Simulation summary

- Ga1 K1 Te2 (space group I-42d): r²SCAN+rVV10 total magnetic moment per atom 0.00 μ_B/atom